DFT results

amorphous SiO2 surface with an OH density of 4.1 nm⁻², reaction Ru(tmm)(CO)3 → Ru(tmm)(CO)2* + CO (Ru(tmm)(CO)3 = tricarbonyl(trimethylenemethane)ruthenium) at a full inhibitor layer of trimethoxy(phenyl)silane (bound by SiPh(OMe)3 + H* → SiC8H11O2* + CH4O; 2.1 per nm²), less one molecule per cell,, 1.45 nm² periodic slab model by optB88-vdW//r²SCAN+rVV10 (remark: not checked against measurements; an unconfirmed saddle; one patch of a glass that a learned potential made; the reference layer relaxed to a lower form; the slab has a lower form) -> transition-state energy relative to the separated reactants 0.72 eV, E_a from the adsorbed state 1.72 eV, increase in TS energy caused by the inhibitor, relative to the uninhibited surface, each at its best site 0.02 eV